Calculated properties

Calculations on chromium trioxide [Ama2] (uniaxial strain ∥ [100]: +3%) with r2SCAN+D3(BJ) (remark: doubtful) yield a conduction-band effective mass of 4.53 m_e.